Sc$_{4}$Sb$_{3}$Te (010) in Cmmm, #65
functional: BEEF-vdW, on RPBE's structures
E$_{ads}$(O) from BEEF-vdW: -0.42 eV

Bi2SeS2 in R-3m
functional: r2SCAN+rVV10
formation energy per atom: -0.4 eV atom⁻¹